Simulation summary

formula & system & theory & remark & result \\
\hline
H_O (one H on an O site) in amorphous InGaZnO$_4$ & site-averaged & HSE & a learned potential made the glass; not checked against measurements; leaves out levels buried in the valence band, so may be too shallow; some of its traps are shallow in r2SCAN, and may ionise in a larger cell & filled Kohn-Sham defect level relative to the conduction band minimum (charge -1) -0.76 eV \\
one H sitting in an O vacancy of amorphous Ga-Zn oxide having Ga:Zn = 1:5 & site-averaged & HISS & a learned potential made the glass; not checked against measurements; leaves out levels buried in the valence band, so may be too shallow; some of its traps are shallow in r2SCAN, and may ionise in a larger cell & filled Kohn-Sham defect level relative to the conduction band minimum (charge -1) -1.50 eV \\
H_O (one H on an O site) in amorphous In-Ga-Zn oxide with In:Ga:Zn = 4:2:3 & site-averaged & DD-PBE0 & a learned potential made the glass; not checked against measurements; leaves out levels buried in the valence band, so may be too shallow; some of its traps are shallow in r2SCAN, and may ionise in a larger cell & filled Kohn-Sham defect level relative to the conduction band minimum (charge -1) -1.56 eV \\
H interstitial in amorphous Ga$_2$O$_3$ & site-averaged & DD-PBE0 & a learned potential made the glass; not checked against measurements; leaves out levels buried in the valence band, so may be too shallow; some of its traps are shallow in r2SCAN, and may ionise in a larger cell & filled Kohn-Sham defect level relative to the conduction band minimum (charge -1, as a hydroxyl beside two trapped electrons) -3.15 eV \\